Simulation summary

r2SCAN meta-GGA run on monoclinic Y6C3Cl5 (C2/m) finished: imaginary part of the dielectric constant due to interband transitions at 0.5 eV = 2.0, imaginary part of the dielectric constant due to interband transitions at 0.75 eV = 0.62, imaginary part of the dielectric constant due to interband transitions at 1 eV = 0.44, imaginary part of the dielectric constant due to interband transitions at 1.25 eV = 0.15, imaginary part of the dielectric constant due to interband transitions at 1.5 eV = 1.5, imaginary part of the dielectric constant due to interband transitions at 2 eV = 4.6
r2SCAN meta-GGA run on cubic Rb3Pb4F12 (Im-3) finished: imaginary part of the dielectric constant due to interband transitions at 3 eV = 0.15, imaginary part of the dielectric constant due to interband transitions at 5 eV = 1.3
r2SCAN meta-GGA run on orthorhombic Sc2TaRu3 (Cmmm) finished: imaginary part of the dielectric constant due to interband transitions at 0.5 eV = 27, imaginary part of the dielectric constant due to interband transitions at 0.75 eV = 15, imaginary part of the dielectric constant due to interband transitions at 1 eV = 7.3, imaginary part of the dielectric constant due to interband transitions at 1.25 eV = 9.2, imaginary part of the dielectric constant due to interband transitions at 1.5 eV = 19, imaginary part of the dielectric constant due to interband transitions at 2 eV = 24
r2SCAN meta-GGA run on orthorhombic FePtAl (Cmcm) finished: imaginary part of the dielectric constant due to interband transitions at 3 eV = 11, imaginary part of the dielectric constant due to interband transitions at 5 eV = 7.5
r2SCAN meta-GGA run on hexagonal NiAs (P-6m2) finished: imaginary part of the dielectric constant due to interband transitions at 3 eV = 7.2, imaginary part of the dielectric constant due to interband transitions at 5 eV = 11
r2SCAN meta-GGA run on Zr2RhZn2In6 (P4/mmm) finished: imaginary part of the dielectric constant due to interband transitions at 3 eV = 16, imaginary part of the dielectric constant due to interband transitions at 5 eV = 11
r2SCAN meta-GGA run on tetragonal MgHfRh2 (P4/mmm) finished: imaginary part of the dielectric constant due to interband transitions at 0.5 eV = 53, imaginary part of the dielectric constant due to interband transitions at 0.75 eV = 61, imaginary part of the dielectric constant due to interband transitions at 1 eV = 46, imaginary part of the dielectric constant due to interband transitions at 1.25 eV = 34, imaginary part of the dielectric constant due to interband transitions at 1.5 eV = 29, imaginary part of the dielectric constant due to interband transitions at 2 eV = 15
r2SCAN meta-GGA run on Y2Pd5Pt5 (Pmmm) finished: imaginary part of the dielectric constant due to interband transitions at 3 eV = 12, imaginary part of the dielectric constant due to interband transitions at 5 eV = 6.2
r2SCAN meta-GGA run on cubic Zr6Pt7Al16 (Fm-3m) finished: imaginary part of the dielectric constant due to interband transitions at 3 eV = 16, imaginary part of the dielectric constant due to interband transitions at 5 eV = 10
r2SCAN meta-GGA run on tetragonal Sc4TiAs5 (I4/m) finished: imaginary part of the dielectric constant due to interband transitions at 0.5 eV = 18, imaginary part of the dielectric constant due to interband transitions at 0.75 eV = 13, imaginary part of the dielectric constant due to interband transitions at 1 eV = 12, imaginary part of the dielectric constant due to interband transitions at 1.25 eV = 12, imaginary part of the dielectric constant due to interband transitions at 1.5 eV = 12, imaginary part of the dielectric constant due to interband transitions at 2 eV = 14
r2SCAN meta-GGA run on orthorhombic VW2 (Fmmm) finished: imaginary part of the dielectric constant due to interband transitions at 3 eV = 20, imaginary part of the dielectric constant due to interband transitions at 5 eV = 21
r2SCAN meta-GGA run on tetragonal YAu2 (I4/mmm) finished: imaginary part of the dielectric constant due to interband transitions at 3 eV = 13, imaginary part of the dielectric constant due to interband transitions at 5 eV = 7.4
r2SCAN meta-GGA run on tetragonal ordered ZnGa4.5Al0.5 (P4/mmm) finished: imaginary part of the dielectric constant due to interband transitions at 0.5 eV = 137, imaginary part of the dielectric constant due to interband transitions at 0.75 eV = 64, imaginary part of the dielectric constant due to interband transitions at 1 eV = 38, imaginary part of the dielectric constant due to interband transitions at 1.25 eV = 25, imaginary part of the dielectric constant due to interband transitions at 1.5 eV = 20, imaginary part of the dielectric constant due to interband transitions at 2 eV = 18
r2SCAN meta-GGA run on monoclinic Sr3Ge4Si2 (C2/m) finished: imaginary part of the dielectric constant due to interband transitions at 3 eV = 11, imaginary part of the dielectric constant due to interband transitions at 5 eV = 7.5
r2SCAN meta-GGA run on hexagonal Rh (P63/mmc) finished: imaginary part of the dielectric constant due to interband transitions at 0.5 eV = 164, imaginary part of the dielectric constant due to interband transitions at 0.75 eV = 126, imaginary part of the dielectric constant due to interband transitions at 1 eV = 100, imaginary part of the dielectric constant due to interband transitions at 1.25 eV = 76, imaginary part of the dielectric constant due to interband transitions at 1.5 eV = 46, imaginary part of the dielectric constant due to interband transitions at 2 eV = 33
r2SCAN meta-GGA run on MgPt6Al (P4/mmm) finished: imaginary part of the dielectric constant due to interband transitions at 0.5 eV = 42, imaginary part of the dielectric constant due to interband transitions at 0.75 eV = 33, imaginary part of the dielectric constant due to interband transitions at 1 eV = 30, imaginary part of the dielectric constant due to interband transitions at 1.25 eV = 27, imaginary part of the dielectric constant due to interband transitions at 1.5 eV = 29, imaginary part of the dielectric constant due to interband transitions at 2 eV = 28
r2SCAN meta-GGA run on orthorhombic LaNiCuGa5 (Imm2) finished: imaginary part of the dielectric constant due to interband transitions at 3 eV = 17, imaginary part of the dielectric constant due to interband transitions at 5 eV = 8.1
r2SCAN meta-GGA run on tetragonal Mg2AuIn8 (P4/mmm) finished: imaginary part of the dielectric constant due to interband transitions at 0.5 eV = 179, imaginary part of the dielectric constant due to interband transitions at 0.75 eV = 103, imaginary part of the dielectric constant due to interband transitions at 1 eV = 58, imaginary part of the dielectric constant due to interband transitions at 1.25 eV = 50, imaginary part of the dielectric constant due to interband transitions at 1.5 eV = 40, imaginary part of the dielectric constant due to interband transitions at 2 eV = 17
r2SCAN meta-GGA run on Ra2AmOsO6 (Fm-3m) finished: imaginary part of the dielectric constant due to interband transitions at 3 eV = 0.60, imaginary part of the dielectric constant due to interband transitions at 5 eV = 2.7
r2SCAN meta-GGA run on tetragonal La5Ni2Ge (I4/mcm) finished: imaginary part of the dielectric constant due to interband transitions at 3 eV = 12, imaginary part of the dielectric constant due to interband transitions at 5 eV = 5.8
r2SCAN meta-GGA run on tetragonal IrZnBi (I4/mmm) finished: imaginary part of the dielectric constant due to interband transitions at 3 eV = 17, imaginary part of the dielectric constant due to interband transitions at 5 eV = 10
r2SCAN meta-GGA run on tetragonal LaSbO (I4/mmm) finished: imaginary part of the dielectric constant due to interband transitions at 3 eV = 4.1, imaginary part of the dielectric constant due to interband transitions at 5 eV = 4.7
r2SCAN meta-GGA run on tetragonal ZrPt2Ag (I4/mmm) finished: imaginary part of the dielectric constant due to interband transitions at 3 eV = 17, imaginary part of the dielectric constant due to interband transitions at 5 eV = 13
r2SCAN meta-GGA run on cubic Ca8N (Fm-3m) finished: imaginary part of the dielectric constant due to interband transitions at 3 eV = 2.5, imaginary part of the dielectric constant due to interband transitions at 5 eV = 2.3
r2SCAN meta-GGA run on ScTiAl6 (P4/mmm) finished: imaginary part of the dielectric constant due to interband transitions at 3 eV = 18, imaginary part of the dielectric constant due to interband transitions at 5 eV = 14
r2SCAN meta-GGA run on monoclinic YCu3Si2 (C2/m) finished: imaginary part of the dielectric constant due to interband transitions at 3 eV = 13, imaginary part of the dielectric constant due to interband transitions at 5 eV = 8.8
r2SCAN meta-GGA run on Pd2ZnAl (Fm-3m) finished: imaginary part of the dielectric constant due to interband transitions at 0.5 eV = 8.2, imaginary part of the dielectric constant due to interband transitions at 0.75 eV = 3.0, imaginary part of the dielectric constant due to interband transitions at 1 eV = 1.8, imaginary part of the dielectric constant due to interband transitions at 1.25 eV = 1.3, imaginary part of the dielectric constant due to interband transitions at 1.5 eV = 1.1, imaginary part of the dielectric constant due to interband transitions at 2 eV = 2.5
r2SCAN meta-GGA run on tetragonal YPd2Pt (P4/mmm) finished: imaginary part of the dielectric constant due to interband transitions at 3 eV = 17, imaginary part of the dielectric constant due to interband transitions at 5 eV = 9.9
r2SCAN meta-GGA run on tetragonal TaRu3Al2 (P4/mmm) finished: imaginary part of the dielectric constant due to interband transitions at 3 eV = 20, imaginary part of the dielectric constant due to interband transitions at 5 eV = 12
r2SCAN meta-GGA run on Zr2ZnSi (Amm2) finished: imaginary part of the dielectric constant due to interband transitions at 3 eV = 12, imaginary part of the dielectric constant due to interband transitions at 5 eV = 7.9
r2SCAN meta-GGA run on orthorhombic Pd6Au5Al (Cmmm) finished: imaginary part of the dielectric constant due to interband transitions at 3 eV = 9.5, imaginary part of the dielectric constant due to interband transitions at 5 eV = 4.9
r²SCAN+rVV10 run on monoclinic La5PTe5 (C2/m) finished: imaginary part of the dielectric constant due to interband transitions at 0.5 eV = 2.8, imaginary part of the dielectric constant due to interband transitions at 0.75 eV = 5.7, imaginary part of the dielectric constant due to interband transitions at 1 eV = 4.2, imaginary part of the dielectric constant due to interband transitions at 1.25 eV = 1.7, imaginary part of the dielectric constant due to interband transitions at 1.5 eV = 0.90, imaginary part of the dielectric constant due to interband transitions at 2 eV = 2.3